Calculated properties

| compound | space group | system | method | remark | result |
|---|---|---|---|---|---|
| Pb3SnSe4 | No. 31 | Ge-for-Pb substitution (Ge_{Pb}) (site 1 of 2), 1 in 12 | PBEsol+SOC | doubtful: it includes the strain energy of another functional's geometry | ΔE_sub 0.65 eV |
| Sr2ZnTe2F2 | No. 115 | - | DD-r2SCANH | - | calculated max. energy gap near E_F 3.366 eV; calculated energy of the lowest unoccupied state relative to the highest occupied state 3.366 eV |
| YbRu2Si2 | No. 139 | neutral Yb vacancy (V_{Yb}), 25-atom cell, from the pure elements | r2SCAN | doubtful | defect formation enthalpy ΔH_f 4.39 eV |
| Rb2FeI4 | P21 | Cl substituting for I (site 1 of 4), 1 in 16 | HSE06 | - | calculated energy of the lowest unoccupied state relative to the highest occupied state 3.336 eV; net magnetic moment of the simulation cell (spin only) 16 μ_B; maximum local spin moment 3.647 μ_B |
| PtSSe | No. 6 | - | TM | doubtful: it includes the strain energy of another functional's geometry | formation energy per atom -0.37 eV atom⁻¹ |
| (0001) Ta4Nb3 surface | No. 166 | 6.6 Å film | PBEsol | - | specific surface energy 2.92 J m⁻² |
| EuI2 | Pbca | Br substituting for I (3-fold site), 1 in 16 | r2SCAN | - | net magnetic moment of the simulation cell (spin only) 56 μ_B; maximum local spin moment 6.614 μ_B |
| Zr3Ni2Si4 | No. 12 | Hf-for-Zr substitution (Hf_{Zr}) (13-fold site), 1 in 9 | HISS | - | DOS near E_F (about ±0.4 eV) 0.260 states/eV per atom |
| (010) alpha-BaCu2Se2 surface | - | 8.3 Å film | HSE06 | - | nearest-neighbor distance averaged over all atoms 2.582 Å; slab thickness d between the centres of the outermost atoms 6.805 Å; shortest interatomic distance d_min 2.418 Å |
| CeTeCl | - | (001) film, about 8 Å thick, with Se for the outermost Te | PBEsol | - | calculated band gap E_g 0.00 eV |
| InGeS3 | - | neutral In vacancy (V_{In}) in a sheet, 30-atom cell, from the pure elements | LDA | doubtful: it includes the strain energy of another functional's geometry | defect formation enthalpy ΔH_f 1.82 eV |
| magnesium orthogermanate (Mg2GeO4) | No. 70 | neutral Mg vacancy (V_{Mg}), 28-atom cell | r2SCAN | - | net magnetic moment of the simulation cell (spin only) 2 μ_B; maximum local spin moment 0.295 μ_B |
| Co7Cu | Imm2 | (100) surface, 3.7 Å film | r2SCAN | - | magnetic moment per atom 1.70 Bohr magnetons per atom |
| ScAlGe | I4/mmm | (001) surface, 13.7 Å film | r2SCAN | - | nearest-neighbor distance averaged over all atoms 2.766 Å; slab thickness d between the centres of the outermost atoms 11.01 Å; shortest interatomic distance d_min 2.751 Å |
| hexagonal Sb2Te | No. 164 | P-for-Te substitution (P_{Te}) (6-fold site), 1 in 12 | rVV10 | - | DOS near E_F (about ±0.4 eV) 0.214 states/eV per atom |
| W5CrN6 | No. 156 | - | PBEsol | - | DOS near E_F (about ±0.4 eV) 0.623 states/eV per atom; spin polarization near the Fermi level 5.05 %; maximum local spin moment 1.464 μ_B |
| Cu3AsS4 | I-42m | - | LDA | - | DOS near E_F (about ±0.4 eV) 0.259 states/eV per atom |
| ordered Ba0.8Sr0.2Te | No. 166 | As-for-Te substitution (As_{Te}) (site 2 of 3), 1 in 20 | r2SCAN | - | cell length a 4.924 Å; unit-cell edge length c 60.67 Å; average bond length at the dopant site (6 nearest neighbors) 3.450 Å; relative change in volume per atom -0.605 % |
| (110) YSc2In2N5 surface | No. 139 | 9.3 Å film | HSE06 | - | calculated band gap E_g 1.19 eV |
| AlNbO4 | I41md | (110) surface, 9.1 Å film | HSE06 | - | ionization potential 8.86 eV |
| Nb2Mn3Pt | No. 166 | neutral Pt-on-Nb antisite (Pt_{Nb}), 24-atom cell, from the pure elements | PET-OMat-S (machine-learned potential) | - | defect formation enthalpy ΔH_f 0.02 eV |
| ScPd7As2 | No. 139 | - | PET-OMat-S (machine-learned potential) | - | second-order elastic constant C44 54.27 GPa; ν (Hill average) 0.358; polycrystalline longitudinal sound velocity 4.537 km/s; transverse acoustic velocity v_T in polycrystalline form 2.134 km/s; Θ_D (elastic) 279.6 K |
| La2AgCu3Al4 | No. 115 | neutral Al vacancy (V_{Al}) (site 3 of 3), 30-atom cell | r2SCAN | - | DOS near E_F (about ±0.4 eV) 0.592 states/eV per atom |
| (010) La6NSe3S2 surface | No. 12 | 6.1 Å film | HSE06 | - | DOS near E_F (about ±0.2 eV) 0.316 states/eV per atom |